Simulation summary

r2SCAN ΔSCF on r2SCAN+rVV10 geometries predicts that an O atom (in C2H4O2; bonded to C, and to Si of the surface; accepting an H bond from O) of reacted acetic acid (turned into C3H7O2 (with CH3 from the slab, on Si)) on α-cristobalite SiO₂(101) surface with 2.4 OSi(CH3)3 and 2.4 OH groups per nm² (adsorbed at an areal density of 0.61/nm²) (remark: its lab check passed, but had no case like this; one of several forms of this termination; other products may be lower) has a binding energy Eb of the oxygen 1s level with respect to the vacuum level of the surface without adsorbates (calibrated to one measured line) of 536.88 eV, a binding energy offset of the oxygen 1s photoemission peak from the substrate's own peak of -0.39 eV, an initial-state term of ΔEB(O 1s) relative to the substrate line of -0.09 eV and a final-state contribution to the O 1s core-level shift relative to the substrate peak of -0.30 eV.